DFT results

Task: estimate the ωB97M-V/SMD//B3LYP-D4 with 12 explicit outer waters and a learned potential's vibrations result for the aqueous conversion of [Cu(C4H13N3)(H2O)]⁺ (tetrahedral, singlet, ligand bound by 3 amine N) to [Cu(C4H13N3)]⁺ (T-shaped, singlet, ligand bound by 3 amine N) (balanced by liquid water; ligand, in any protonation state: diethylenetriamine) (remark: not checked against measurements; unsure by about 10 kJ/mol).
Answer: standard Gibbs energy change (ΔG°, 25 °C) 19.0 kJ mol⁻¹

Q: What does PBE0-D3(BJ)/SMD//B3LYP-D4 with no outer waters give for the aqueous conversion of [Ga(C2H7O7P2)(H2O)4]²⁺ (octahedral, singlet, ligand bound by 2 phosphoryl O, protonated at alcohol O and phosphoryl O ×3) to [Ga(C2H7O7P2)(H2O)5]²⁺ (octahedral, singlet, ligand bound by 1 phosphoryl O, protonated at alcohol O and phosphoryl O ×3) (balanced by liquid water; ligand, in any protonation state: 1-hydroxyethane-1,1-diphosphonate) (remark: not checked against measurements)?
A: The standard Gibbs energy change (ΔG°, 25 °C) is 5.6 kJ mol⁻¹.

Q: What does r²SCAN-D4/SMD//B3LYP-D4 with no outer waters give for the aqueous conversion of C3H4O4 (singlet, protonated at carboxyl O ×2) to C3H4O4 (singlet, closed by a hydrogen bond from an acidic OH to another of its oxygens, protonated at carboxyl O ×2) (ligand, in any protonation state: malonate) (remark: not checked against measurements)?
A: The standard Gibbs energy change (ΔG°, 25 °C) is -8.0 kJ mol⁻¹.

Q: What does r²SCAN-D4/SMD//B3LYP-D4 with no outer waters give for the aqueous conversion of [SbCl3(H2O)] (seesaw, singlet) to [SbCl3(H2O)2] (square pyramidal, singlet) (equation balanced using liquid H2O) (remark: not checked against measurements)?
A: The standard Gibbs energy change (ΔG°, 25 °C) is 6.5 kJ mol⁻¹.

Q: What does PBE0-D3(BJ)/SMD//B3LYP-D4 with no outer waters give for the aqueous conversion of [Ti(C4H3O5)(OH)(H2O)2] (distorted octahedral, singlet, ligand bound by 1 alcohol O and 2 carboxyl O) to [Ti(C4H4O5)(OH)2(H2O)] (trigonal bipyramidal, singlet, ligand bound by 1 alcohol O and 1 carboxyl O, protonated at carboxyl O) (balanced by liquid water; ligand, in any protonation state: L-malate) (remark: not checked against measurements)?
A: The standard Gibbs energy change (ΔG°, 25 °C) is 9.7 kJ mol⁻¹.

Q: What does LC-ωPBE-D3(BJ)/SMD//B3LYP-D4 with no outer waters give for the aqueous conversion of [CoCl5(H2O)]²⁻ (octahedral, singlet) to [CoCl5]²⁻ (trigonal bipyramidal, quintet) (equation balanced using liquid H2O) (remark: not checked against measurements; a closed shell was kept, though an open one is lower; a species may have a lower form)?
A: The standard Gibbs energy change (ΔG°, 25 °C) is -20.3 kJ mol⁻¹.

Task: estimate the ωB97M-V/SMD//B3LYP-D4 with no outer waters result for the aqueous conversion of [Ni(C5H7NO4)(H2O)3] (octahedral, triplet, ligand bound by 1 amine N and 2 carboxyl O) to [Ni(C5H7NO4)(H2O)4] (octahedral, triplet, ligand bound by 1 amine N and 1 carboxyl O) (balanced by liquid water; ligand, in any protonation state: L-glutamate) (remark: not checked against measurements).
Answer: standard Gibbs energy change (ΔG°, 25 °C) 29.6 kJ mol⁻¹

Task: estimate the ωB97M-V/SMD//B3LYP-D4 with 12 explicit outer waters and a learned potential's vibrations result for the aqueous conversion of [In(C2H3O3)(H2O)4]²⁺ (octahedral, singlet, ligand bound by 1 alcohol OH and 1 carboxyl O, protonated at coordinated alcohol O) to [In(C2H3O3)(H2O)6]²⁺ (capped trigonal prismatic, singlet, ligand bound by 1 carboxyl O, protonated at alcohol O) (balanced by liquid water; ligand, in any protonation state: glycolate) (remark: not checked against measurements; unsure by about 10 kJ/mol).
Answer: standard Gibbs energy change (ΔG°, 25 °C) 24.0 kJ mol⁻¹

Q: What does PBE0-D3(BJ)/SMD//B3LYP-D4 with no outer waters give for the aqueous conversion of [Y(HPO4)(H2O)8]⁺ (capped square antiprismatic, singlet, ligand bound by 1 phosphoryl O, protonated at phosphoryl O) to [Y(HPO4)(H2O)6]⁺ (capped trigonal prismatic, singlet, ligand bound by 1 phosphoryl O, protonated at phosphoryl O) (balanced by liquid water; ligand, in any protonation state: phosphate) (remark: not checked against measurements)?
A: The standard Gibbs energy change (ΔG°, 25 °C) is -17.0 kJ mol⁻¹.

Q: What does r²SCAN-D4/SMD//B3LYP-D4 with no outer waters give for the aqueous conversion of [Cu(CN)(H2O)4]⁺ (square pyramidal, doublet, ligand bound by 1 C) to [Cu(CN)(H2O)5]⁺ (octahedral, doublet, ligand bound by 1 C) (balanced by liquid water; ligand, in any protonation state: cyanide) (remark: not checked against measurements)?
A: The standard Gibbs energy change (ΔG°, 25 °C) is 0.2 kJ mol⁻¹.

Q: What does ωB97M-V/SMD//B3LYP-D4 with 12 explicit outer waters and a learned potential's vibrations give for the aqueous conversion of [Ru(C4H4O6)(H2O)4]⁺ (octahedral, doublet, ligand bound by 1 alcohol O and 1 carboxyl O, protonated at alcohol O and carboxyl O) to [Ru(C4H5O6)(OH)(H2O)4]⁺ (octahedral, doublet, ligand bound by 1 carboxyl O, protonated at alcohol O ×2 and carboxyl O) (balanced by liquid water; ligand, in any protonation state: L-tartrate) (remark: not checked against measurements; unsure by about 10 kJ/mol)?
A: The standard Gibbs energy change (ΔG°, 25 °C) is 27.0 kJ mol⁻¹.

Q: What does PBE0-D3(BJ)/SMD//B3LYP-D4 with no outer waters give for the aqueous conversion of [Co(C3H6NO2)(H2O)4]⁺ (octahedral, quartet, ligand bound by 1 amine N and 1 carboxyl O) to [Co(C3H6NO2)(H2O)3]⁺ (trigonal bipyramidal, quartet, ligand bound by 1 amine N and 1 carboxyl O) (balanced by liquid water; ligand, in any protonation state: β-alaninate) (remark: not checked against measurements)?
A: The standard Gibbs energy change (ΔG°, 25 °C) is 11.7 kJ mol⁻¹.

Task: estimate the PBE0-D3(BJ)/SMD//B3LYP-D4 with no outer waters result for the aqueous conversion of [Fe(C3H4N2)(OH)(H2O)4]⁺ (octahedral, quintet, ligand bound by 1 ring N, protonated at ring N) to [Fe(C3H4N2)(OH)(H2O)2]⁺ (tetrahedral, quintet, ligand bound by 1 ring N, protonated at ring N) (balanced by liquid water; ligand, in any protonation state: pyrazole) (remark: not checked against measurements).
Answer: standard Gibbs energy change (ΔG°, 25 °C) 7.9 kJ mol⁻¹

Task: estimate the r²SCAN-D4/SMD//B3LYP-D4 with no outer waters result for the aqueous conversion of [B(HO2)2(OH)2]⁻ (tetrahedral, singlet, ligand bound by 2 O, protonated at O ×2) to [B(HO2)(O2)(OH)]⁻ (tetrahedral, singlet, ligand bound by 3 O, protonated at O) (balanced by liquid water; ligand, in any protonation state: peroxide) (remark: not checked against measurements).
Answer: standard Gibbs energy change (ΔG°, 25 °C) 20.6 kJ mol⁻¹

Q: What does ωB97M-V/SMD//B3LYP-D4 with no outer waters give for the octahedral-to-trigonal-bipyramidal coordination change from singlet [ZnCl(H2O)5]⁺ to singlet [ZnCl(H2O)4]⁺ in water (equation balanced using liquid H2O) (remark: not checked against measurements)?
A: The standard Gibbs energy change (ΔG°, 25 °C) is 1.3 kJ mol⁻¹.

Task: estimate the PBE0-D3(BJ)/SMD//B3LYP-D4 with no outer waters result for the aqueous conversion of [Ni(OH)(H2O)5]²⁺ (octahedral, quartet) to [Ni(OH)(H2O)5]²⁺ (octahedral, doublet) (remark: not checked against measurements; a ligand is largely a radical, so the oxidation state is only formal).
Answer: standard Gibbs energy change (ΔG°, 25 °C) 18.1 kJ mol⁻¹